First-principles data

According to r2SCAN+D3(BJ)-ATM, HfTi2VO8 in No. 6 (under uniaxial strain of +2.4% in the [100] direction, other dimensions fixed) has a net magnetization of 0.1 Bohr magnetons per atom.
At the LDA level, TiSiO4 (titanium orthosilicate) in No. 187 (+2% uniaxial deformation along [1-100]) shows a theoretical band gap of 3.9 eV.